First-principles data

Task: estimate the r²SCAN result for Pt substituting for Au in TiAu2 [I4/mmm] (1 in 18).
Answer: unit cell dimension a 3.432 Å, lattice parameter c 8.541 Å, average nearest-neighbor distance at the 10-coordinate dopant site 2.801 Å and ΔV/V (per-atom volumes) -0.620 %